Calculated properties

NiSn2F6 in C2/c by r²SCAN+U and HSE06 -> clamped-ion dielectric permittivity ε(∞) 2.96, ε_ion 8.61, index of refraction 1.72, Δn 0.051, sub-bandgap reflectance 0.070, electronic dipole polarizability 13.6 Å³ per formula unit
Mn2PS6 in P-31m by HSE06 -> clamped-ion dielectric permittivity ε(∞) 16.8, index of refraction 4.10, Δn 1.988, sub-bandgap reflectance 0.369, electronic dipole polarizability 32.5 Å³ per formula unit
Li3FeN2 in Ibam by r²SCAN and HSE06 -> clamped-ion dielectric permittivity ε(∞) 5.55, ε_ion 5.07, index of refraction 2.36, Δn 0.493, sub-bandgap reflectance 0.163, electronic dipole polarizability 7.92 Å³ per formula unit
BaAgRhF6 in P312 by HSE06 -> clamped-ion dielectric permittivity ε(∞) 2.38, index of refraction 1.54, Δn 0.054, sub-bandgap reflectance 0.046, electronic dipole polarizability 11.9 Å³ per formula unit
La2MnGaO6 in P2_1/c by HSE06 -> clamped-ion dielectric permittivity ε(∞) 4.73, index of refraction 2.17, Δn 0.132, sub-bandgap reflectance 0.137, electronic dipole polarizability 16.0 Å³ per formula unit
Mg2B2O5 in P-1 by HSE06 -> clamped-ion dielectric permittivity ε(∞) 2.64, index of refraction 1.62, Δn 0.079, sub-bandgap reflectance 0.057, electronic dipole polarizability 7.20 Å³ per formula unit [experiment: Mg2B2O5 (suanite, P21/c): refractive index = 1.639 (at 589 nm, biaxial crystal)]
CaMn2PN in Cmcm by HSE06 -> clamped-ion dielectric permittivity ε(∞) 11.3, index of refraction 3.36, Δn 0.323, sub-bandgap reflectance 0.293, electronic dipole polarizability 13.4 Å³ per formula unit
gaspéite (NiCO3) by HSE06 -> clamped-ion dielectric permittivity ε(∞) 3.36, index of refraction 1.83, Δn 0.232, sub-bandgap reflectance 0.087, electronic dipole polarizability 4.74 Å³ per formula unit [experiment: refractive index = 1.93 (calcite type, at 589 nm, in the basal plane)]
MgZnSi2P4 in I-4 by HSE06 -> clamped-ion dielectric permittivity ε(∞) 8.17, index of refraction 2.86, Δn 0.017, sub-bandgap reflectance 0.232, electronic dipole polarizability 26.8 Å³ per formula unit
(O2)SnF5 in C2 by r²SCAN+rVV10 and HSE06 -> clamped-ion dielectric permittivity ε(∞) 2.57, ε_ion 7.92, index of refraction 1.60, Δn 0.312, sub-bandgap reflectance 0.054, electronic dipole polarizability 8.87 Å³ per formula unit
K2SnAs2S6 in P-3 by r²SCAN and r²SCAN+rVV10 -> clamped-ion dielectric permittivity ε(∞) 5.63, ε_ion 4.68, index of refraction 2.37, Δn 0.627, sub-bandgap reflectance 0.166, electronic dipole polarizability 40.2 Å³ per formula unit
ZnS in P6_3mc by HSE06 -> clamped-ion dielectric permittivity ε(∞) 5.14, index of refraction 2.27, Δn 0.003, sub-bandgap reflectance 0.150, electronic dipole polarizability 5.42 Å³ per formula unit [experiment: ZnS (phase not stated): electronic permittivity = 5.14 (298 K); ZnS (wurtzite, P63mc): size of the birefringence = 0.004 (single crystal, at 1400 nm); ZnS (zincblende, F-43m): refractive index = 2.25 (at 10600 nm)]
K2MnF5·H2O in P2_1/m by HSE06 -> clamped-ion dielectric permittivity ε(∞) 2.07, index of refraction 1.44, Δn 0.009, sub-bandgap reflectance 0.033, electronic dipole polarizability 9.23 Å³ per formula unit [experiment: refractive index = 1.406 (single crystal, at 589 nm, least principal value)]
Cs2NaMnF6 in I4/mmm by r²SCAN+U and HSE06 -> clamped-ion dielectric permittivity ε(∞) 2.30, ε_ion 4.35, index of refraction 1.52, Δn 0.034, sub-bandgap reflectance 0.042, electronic dipole polarizability 12.0 Å³ per formula unit
BaSrAuSb in F-43m by HSE06 -> clamped-ion dielectric permittivity ε(∞) 16.4, index of refraction 4.06, Δn 0.000, sub-bandgap reflectance 0.365, electronic dipole polarizability 25.9 Å³ per formula unit
SrCaTi2Ge2O10 in P21 by r2SCAN -> clamped-ion dielectric permittivity ε(∞) 4.23, ε_ion 24.2, index of refraction 2.06, Δn 0.170, sub-bandgap reflectance 0.120, electronic dipole polarizability 24.6 Å³ per formula unit
Tl2MnSnTe4 in I-42m by HSE06 -> clamped-ion dielectric permittivity ε(∞) 10.9, index of refraction 3.30, Δn 0.114, sub-bandgap reflectance 0.287, electronic dipole polarizability 47.0 Å³ per formula unit
CuAlTeSe in Cc by r2SCAN -> clamped-ion dielectric permittivity ε(∞) 7.87, ε_ion 1.82, index of refraction 2.81, Δn 0.013, sub-bandgap reflectance 0.225, electronic dipole polarizability 16.2 Å³ per formula unit
LiClO4 in Pnma by r2SCAN (remark: has imaginary modes) -> clamped-ion dielectric permittivity ε(∞) 2.31, index of refraction 1.52, Δn 0.004, sub-bandgap reflectance 0.043, electronic dipole polarizability 5.13 Å³ per formula unit, highest polar LO phonon frequency 1220 cm⁻¹
Cu3MgScSe4 in P-43m by HSE06 -> clamped-ion dielectric permittivity ε(∞) 5.97, index of refraction 2.44, Δn 0.000, sub-bandgap reflectance 0.176, electronic dipole polarizability 29.3 Å³ per formula unit
Ca2ZnPN in P2_1/m by HSE06 -> clamped-ion dielectric permittivity ε(∞) 6.80, index of refraction 2.61, Δn 0.269, sub-bandgap reflectance 0.199, electronic dipole polarizability 14.7 Å³ per formula unit
Na4P2S6 in C2/m by r2SCAN -> clamped-ion dielectric permittivity ε(∞) 3.71, ε_ion 2.87, index of refraction 1.93, Δn 0.125, sub-bandgap reflectance 0.100, electronic dipole polarizability 30.9 Å³ per formula unit
Ag2CdGeTe2Se2 in C2 by r²SCAN and r²SCAN+rVV10 -> clamped-ion dielectric permittivity ε(∞) 10.4, ε_ion 2.93, index of refraction 3.23, Δn 0.211, sub-bandgap reflectance 0.277, electronic dipole polarizability 41.3 Å³ per formula unit
Sr4Al6O12Te sodalite by HSE06 -> clamped-ion dielectric permittivity ε(∞) 2.84, index of refraction 1.68, Δn 0.000, sub-bandgap reflectance 0.065, electronic dipole polarizability 37.6 Å³ per formula unit
K2ZnSi2O6 in C222_1 by r2SCAN -> clamped-ion dielectric permittivity ε(∞) 2.55, ε_ion 4.92, index of refraction 1.60, Δn 0.017, sub-bandgap reflectance 0.053, electronic dipole polarizability 12.8 Å³ per formula unit
Li4Zn(NH2)6 in C2221 by HSE06 -> clamped-ion dielectric permittivity ε(∞) 2.61, index of refraction 1.62, Δn 0.057, sub-bandgap reflectance 0.055, electronic dipole polarizability 15.6 Å³ per formula unit
Gd3FeAlS7 in P6_3 by r²SCAN and HSE06 -> clamped-ion dielectric permittivity ε(∞) 6.42, ε_ion 9.71, index of refraction 2.53, Δn 0.018, sub-bandgap reflectance 0.189, electronic dipole polarizability 38.6 Å³ per formula unit
C12H20 in P-1 by r²SCAN and r²SCAN+rVV10 -> clamped-ion dielectric permittivity ε(∞) 2.73, ε_ion 0.05, index of refraction 1.65, Δn 0.148, sub-bandgap reflectance 0.061, electronic dipole polarizability 20.0 Å³ per formula unit
Cu2HgO4 in I4_1/a by HSE06 -> clamped-ion dielectric permittivity ε(∞) 7.99, index of refraction 2.83, Δn 0.611, sub-bandgap reflectance 0.228, electronic dipole polarizability 13.0 Å³ per formula unit
LiSiBO4 in I-4 by r2SCAN -> clamped-ion dielectric permittivity ε(∞) 2.61, ε_ion 3.31, index of refraction 1.62, Δn 0.010, sub-bandgap reflectance 0.055, electronic dipole polarizability 5.49 Å³ per formula unit
CaBiF6 in R-3 by HSE06 -> clamped-ion dielectric permittivity ε(∞) 2.26, index of refraction 1.50, Δn 0.016, sub-bandgap reflectance 0.041, electronic dipole polarizability 10.0 Å³ per formula unit
CaPtIrO6 in P-31c by HSE06 -> clamped-ion dielectric permittivity ε(∞) 7.76, index of refraction 2.78, Δn 1.020, sub-bandgap reflectance 0.222, electronic dipole polarizability 19.2 Å³ per formula unit